Calculated properties

- CoNi7Ge4Si4 in Pm, -1% biaxial strain in the (010) plane: PBEsol average volume per atom 12 Å³ per atom
- CsSnBrI2 perovskite in P4/mmm, no. 123: rev-vdW-DF2 average volume per atom 46 Å³ per atom